LiCaC2N (P1)
functional: PET-MAD, harmonic (on a structure that the potential relaxed and DFT didn't)
lowest Γ-point optical phonon frequency from a machine-learned potential (negative if imaginary): 131 cm^-1
highest zone-centre mode wavenumber from an ML force field neglecting LO/TO splitting: 1908 cm^-1
MLIP-predicted frequency of the softest cell-doubling mode (negative for an unstable mode): 30 cm^-1
wavenumber of the largest imaginary mode from a machine-learned force field (written as negative, 0 if absent): 0 cm^-1
upper limit of the phonon spectrum predicted by an ML potential: 1997 cm^-1
MLIP-predicted mean phonon wavenumber: 485 cm^-1

ZrV2H4 (I4_1/a, no. 88)
functional: r²SCAN
mass per unit volume: 5.64 g/cm3
energy above the lowest-energy combination of other phases: 32 meV atom⁻¹
E_coh: 3.86 eV atom⁻¹
D(EF): 0.47 per eV per atom

Cs3Ag3BiAs (R3m)
functional: r²SCAN+rVV10
mass per unit volume: 5.97 g/cm3
E_coh: 2.56 eV atom⁻¹

BaCa2Br6 (Pnma, no. 62)
functional: r²SCAN+rVV10
mass per unit volume: 3.75 g/cm3
energy above the lowest-energy combination of other phases: 14 meV atom⁻¹
E_coh: 4.09 eV atom⁻¹

SrRh2Sb2 (P4/nmm)
functional: PBEsol
volume per atom: 21.6 A^3/atom

K3AlZrBr10 (R3m, no. 160)
functional: r²SCAN
mass per unit volume: 2.75 g/cm3
energy above the lowest-energy combination of other phases: 26 meV atom⁻¹
E_coh: 3.39 eV atom⁻¹

LuZrCo4B4 (P4/mmm)
functional: r²SCAN
ΔHf: -0.57 eV atom⁻¹

NaLiFe2Se4 (I-4, no. 82)
functional: r²SCAN+rVV10
ΔHf: -0.74 eV atom⁻¹